Computed values

compound, symmetry, method, real part of the dielectric constant at a wavelength of 633 nm, imaginary part of the dielectric function at 633 nm
cubic ScMgAl4, "F-43m, No. 216", r²SCAN, -12, 29
monoclinic PdSbTe, "P2_1/c, No. 14", r2SCAN+rVV10, 3.6, 23
cubic Y2CuIn, "Fm-3m, No. 225", r²SCAN, 0.90, 16
orthorhombic YFeAl2, "Cmcm, No. 63", r²SCAN, 0.30, 20
Zr7Rh3, P63mc, r²SCAN, -3.4, 23
cubic GdPtBi, "F-43m, No. 216", r2SCAN+rVV10, 15, 19
MgIr4Al3, P4/mmm, r²SCAN, 2.1, 15
tetragonal Ag6CuSe4, "I-42m, No. 121", r²SCAN, 8.5, 4.6
orthorhombic TaNiSi, "Pnma, No. 62", r²SCAN, 7.7, 21
tetragonal La2NiRh3As4, "P-4m2, No. 115", r²SCAN, 1.4, 11
tetragonal AcC2, "I4/mmm, No. 139", r²SCAN, -5.2, 0.92
WMo2, Cmcm, r²SCAN, 4.1, 30
CaYAu4Zn2, P4/mmm, r²SCAN, -18, 7.5
orthorhombic YCuGa2, "Cmmm, No. 65", r²SCAN, -3.0, 12
BaPd5In2, Immm, r²SCAN, -4.4, 23
La4SnSb2, I-42d, r2SCAN+rVV10, 5.9, 8.4
orthorhombic Ni2PdP, "Cmcm, No. 63", r²SCAN, -4.2, 17
orthorhombic Ta6W5Ga, "Immm, No. 71", r²SCAN, -0.15, 27
orthorhombic Ag7O8(NO3), "Fmm2, No. 42", r²SCAN, 7.6, 8.1
tetragonal BiScNbO6, "P4_2nm, No. 102", r²SCAN, 6.7, 3.1
TiNbAlC, P-3m1, r²SCAN, 2.8, 17
YMg5In6, Immm, r²SCAN, -17, 21
ScMg3Au2, Pmc21, r²SCAN, -12, 19
tetragonal YFe2Al2C, "P4/mmm, No. 123", r²SCAN, 0.47, 14
orthorhombic Y3Ni2Ge7, "Cmmm, No. 65", r²SCAN, -7.8, 24
orthorhombic NbPtZn, "Immm, No. 71", r²SCAN, -6.9, 36
SrY(BO3)2, R-3, r²SCAN, 1.5, 1.0
ScRu3Ga2, Cmmm, r²SCAN, 4.0, 13
monoclinic WTeSe, "C2/m, No. 12", r2SCAN+rVV10, 11, 7.0
Ba2ZnSn2, C2/m, r²SCAN, 6.3, 16
orthorhombic Mg6PdCu2, "Immm, No. 71", r²SCAN, -22, 13
tetragonal Zr3Al2, "P4/mbm, No. 127", r²SCAN, 2.7, 12